BiAs2S4 (P1), electrons; HSE06+SOC; Seebeck coefficient at 600 K (doping 1e+18 per cm³) -628 μV/K; Seebeck coefficient at 600 K (doping 1e+19 per cm³) -430 μV/K; Seebeck coefficient at 600 K (doping 1e+20 per cm³) -238 μV/K; Seebeck coefficient at 600 K (doping 1e+21 per cm³) -76 μV/K
Al$_{4}$CoLa (Pmma, orthorhombic); DFT (r2SCAN); mean linear thermal expansion (100 K) 5.9 ppm/K; mean linear thermal expansion (200 K) 9.5 ppm/K; mean linear thermal expansion (300 K) 10.6 ppm/K; mean linear thermal expansion (400 K) 11.1 ppm/K; mean linear thermal expansion (500 K) 11.3 ppm/K; mean linear thermal expansion (700 K) 11.6 ppm/K
CaSc2Se4 (P2/m), at 600 K; r2SCAN+rVV10; median speed (heat carriers along the best direction) 1.8 km/s; median lifetime (heat carriers along the best direction) 4.7 ps
PdBi (P63/mmc); DFT (r2SCAN); root mean square Fermi speed 1.04 ×10⁶ m/s; coupling weighted logarithmic mean phonon energy 7.8 meV; coupling weighted root mean square phonon energy 9.6 meV; lambda times mean square phonon energy 42 meV²; phonon energy below which half of lambda lies 7.6 meV; highest phonon energy 22 meV
ordered CuGa$_{0.5}$Al$_{0.5}$Se$_{2}$ (I$\bar{4}$, tetragonal), mobile holes (h⁺); r2SCAN+SOC (remark: The undoped crystal's own electrons and holes change the coefficient by 10 μV/K or more up to 10¹⁸ per cm³ at 900 K, and the second set's often at heavier doping and lower temperature too. Those values hang on the gap, and on giving electrons and holes the same relaxation time. r2SCAN usually makes a gap too narrow. HSE06 gives these bands a gap of 1.73 eV); Seebeck coefficient at 600 K (doping 1e+18 per cm³) 661 μV/K; Seebeck coefficient at 600 K (doping 1e+19 per cm³) 464 μV/K; Seebeck coefficient at 600 K (doping 1e+20 per cm³) 280 μV/K; Seebeck coefficient at 600 K (doping 1e+21 per cm³) 136 μV/K
AgF$_{5}$Ge (C2/c, monoclinic); DFT (r2SCAN) (remark: has imaginary modes); electronic permittivity 2.32; refractive index 1.52; birefringence 0.017; reflectance below the gap 0.043; electronic polarisability 7.21 Å³ per formula unit; highest polar longitudinal frequency 726 cm-1
ordered In$_{0.75}$Al$_{0.25}$As (P$\bar{4}$3m, cubic); r2SCAN+rVV10; vibrational free energy (50 K) 31 meV/atom; vibrational free energy (100 K) 26 meV/atom; vibrational free energy (200 K) 5 meV/atom; vibrational free energy (298 K) -27 meV/atom; vibrational free energy (600 K) -167 meV/atom; vibrational free energy (1000 K) -411 meV/atom
H$_{4}$MgNiYb (P2$_{1}$3, cubic); DFT (r2SCAN); mean phonon frequency (Yb) 67 cm-1; mean phonon frequency (Mg) 260 cm-1; mean phonon frequency (Ni) 188 cm-1; mean phonon frequency (H) 995 cm-1
Sc$_{2}$Se$_{2}$Te (Immm, orthorhombic), absolute temperature 600 K; r2SCAN+rVV10; lattice thermal conductivity within one 100 nm grain (a) 2.4 W/(m K); lattice thermal conductivity within one 100 nm grain (b) 2.8 W/(m K); lattice thermal conductivity within one 100 nm grain (c) 1.4 W/(m K)
C$_{4}$H$_{6}$FN$_{3}$Zn (I$\bar{4}$2d, tetragonal); r2SCAN+rVV10 (remark: without LO-TO splitting); top optical phonon 3146 cm-1
B$_{4}$NbSc (Immm, orthorhombic); DFT (r2SCAN); phonon energy below which half of the resistivity at 77 K lies 27 meV
1T-TiSe2 (P-3m1), holes; r2SCAN+SOC (remark: The undoped crystal's own electrons and holes change the coefficient by 10 μV/K or more up to 10²⁰ per cm³ at 300 K, up to 10²¹ at 600 K and up to 10²¹ at 900 K, and the second set's often at heavier doping and lower temperature too. Those values, of which some even have their sign reversed, hang on the overlap, and on giving electrons and holes the same relaxation time. r2SCAN can close a real gap. HSE06 gives these bands no gap); Seebeck coefficient at 300 K (doping 1e+18 per cm³) -15 μV/K; Seebeck coefficient at 300 K (doping 1e+19 per cm³) -15 μV/K; Seebeck coefficient at 300 K (doping 1e+20 per cm³) -11 μV/K; Seebeck coefficient at 300 K (doping 1e+21 per cm³) 22 μV/K